V4GaS8 [F-43m, no. 216]
functional: r²SCAN+D4
C33: 143 GPa
C44: 59.7 GPa
C66: 59.7 GPa

olivine ZnTm2S4
functional: HSE06
enthalpy of formation: -1.92 eV per atom